Computed values

Formula	Space group	Case	Method	Result
Ga7As2Sb5	Cm	Ge(Sb) defect (site 5 of 5), substituted fraction x = 1/15	PET-MAD-S 1.6+D3(BJ) (machine-learned potential)	substitution energy 0.44 eV
monoclinic scandium oxyfluoride(010) surface	P21/c	slab thickness = 5.1 Å	r²SCAN	EA 0.88 eV